First-principles data

optB86b-vdW gives Ni4MnGe3 (nickel manganese germanide) in #229 (remark: not the ground state) a formation energy of -0.14 eV per atom.

MACE-MPA-0 (machine-learned potential) predicts that intermetallic Ta2NbAl9 in #69 has a formation energy of -0.37 eV per atom.

DFT (PBEsol) gives intermetallic SrZn3Ag2 in #191 a formation energy of -0.22 eV per atom.

r2SCAN meta-GGA predicts that MgCd2Hg2Te5 (magnesium cadmium mercury telluride) in #44 has a formation energy of -0.51 eV per atom.

DFT-LDA gives TaVO5 in P-1 (remark: doubtful: it includes the strain energy of another functional's geometry) a formation energy of -2.89 eV per atom.

Experiment gives TiO2 (phase not stated) a formation enthalpy of -939.7 kJ/mol, or -3.246 eV/atom (298.15 K). HSE06 hybrid DFT predicts that TiO2 (titanium oxide) in #59 (remark: doubtful: it includes the strain energy of another functional's geometry) has a formation energy of -3.15 eV per atom.

mBEEF predicts that VW3N4 (vanadium tungsten nitride) in #38 (remark: doubtful: it includes the strain energy of another functional's geometry) has a formation energy of -0.36 eV per atom.

r2SCAN meta-GGA predicts that Cu2P in Fm-3m has a formation energy of -0.12 eV per atom.

HSE06 hybrid DFT predicts that intermetallic BaCaAu2Ag2 in #164 has a formation energy of -0.51 eV per atom.

optB88-vdW gives TiPtS3Se in #156 a formation energy of -0.66 eV per atom.

PET-OMat-S (machine-learned potential) gives CoGeN2 in P63/mmc a formation energy of 0.39 eV per atom.

r2SCAN meta-GGA predicts that Li2LaBiSe2S2 in P2/m has a formation energy of -1.42 eV per atom.

r2SCAN meta-GGA gives Ti6ZnTe2 in P-62m a formation energy of -0.43 eV per atom.

r2SCAN+SOC gives Ti2AgB2 (titanium silver boride) in #65 a formation energy of -0.62 eV per atom.

WC gives BeCN2 in #119 (remark: doubtful: it includes the strain energy of another functional's geometry) a formation energy of -0.49 eV per atom.

mBEEF predicts that Sn2In2Te5 (tin indium telluride) in #164 (remark: doubtful: it includes the strain energy of another functional's geometry) has a formation energy of -0.26 eV per atom.

DFT (PBEsol) gives La2Ag2SiSn in #156 a formation energy of -0.61 eV per atom.

DFT (PBEsol) gives Sr4PBiO in #107 a formation energy of -1.57 eV per atom.

HSE06 hybrid DFT gives LiZnSbO4 in I-4 a formation energy of -1.48 eV per atom.

HSE06 hybrid DFT gives intermetallic Sc4Cu3 in #166 (remark: doubtful: it includes the strain energy of another functional's geometry) a formation energy of -0.13 eV per atom.

r2SCAN+SOC gives intermetallic AlZrZn2 in #123 a formation energy of -0.19 eV per atom.

r2SCAN+SOC gives intermetallic Mo3Rh5 in #38 a formation energy of -0.22 eV per atom.

DFT (PBEsol) gives intermetallic Ti2Ru3PtAl2 in #123 a formation energy of -0.84 eV per atom.

HSE06 hybrid DFT gives intermetallic HfAu4Ga in #65 a formation energy of -0.39 eV per atom.